Calculated properties

NbFeSb half-Heusler, point defect Co_Fe by a hydrogen-like model (on r²SCAN's band mass) (remark: a hydrogen-like estimate) -> dopant donor ionization energy EC − ED 0.00 eV, ionization energy of the deepest defect level, measured from the nearer band edge 0.00 eV
SnH4 (C2/c), (111) surface by r²SCAN+rVV10 -> surface energy per unit area 0.09 J/m2
orthorhombic Sc2NiP (Amm2) by DFT-r2SCAN -> magnetization M 0.00 μB/atom
Cd3Ta2O8 (C2/c) by DFT-r2SCAN -> bulk modulus 93 GPa
hexagonal La5CuBi3 (10-12) surface (P6_3/mcm) by DFT-r2SCAN (remark: perhaps lowered by a distortion) -> surface energy per unit area 0.77 J/m2
alpha-Ca3N2 by r²SCAN+rVV10 -> average volume per atom 18.4 Å^3/atom
monoclinic Nb4Ru (110) surface (C2/m) by DFT-r2SCAN -> E_vac − EF 4.03 eV
orthorhombic CaGaO(BO3) (Ccc2) by DFT-r2SCAN -> ρ_calc 3.26 g/cc, energy relative to competing phases 12 meV atom⁻¹, E_coh 5.89 eV atom⁻¹
tetragonal Cu3Ag4 (105) surface (I4/mmm) by RPBE -> surface energy per unit area 0.78 J/m2
tetragonal Ag2HgGeSe4 (I-4) by r²SCAN+rVV10 -> formation energy per atom -0.23 eV atom⁻¹
cubic MgPa3O8 (Pm-3m) by DFT-HSE06 -> formation energy per atom -3.60 eV atom⁻¹
cubic TaOs3 (111) surface (Pm-3m) by DFT-r2SCAN -> E_vac − EF 5.00 eV